Calculated properties

| Compound | Space group | System | Functional | Result |
|---|---|---|---|---|
| TaNb₂VO₁₀ | No. 38 | - | DFT (PBEsol) | calculated VBM–CBM gap 1.83 eV |
| ordered Hf₀.₂₅Zr₀.₂₅Ti₀.₅O₂ | No. 8 | +3.38% shear deformation between [010] and [100] | DFT (r2SCAN) | calculated minimum direct band gap 3.432 eV |